monoclinic ZrO2 in P21/c, C on the O site complexed with Mg on the Zr site, charge +1, spin 1/2, on the O site with 3 Zr at a mean 2.09 Å, about C1 symmetry, nucleus: Zr with 6 O at 2.02 to 2.33 Å and 1 C at 2.36 Å, 2.36 Å from the atom with the most spin / r2SCAN on HSE06 geometries (remark: this charge is never the stable one; the isotropic part is numerically unsure by about 3 MHz; the isotropic part lacks core polarization; in a test radical the isotropic part was over 25% off the all-electron value) / ⁹¹Zr isotropic hyperfine coupling constant -3.13 MHz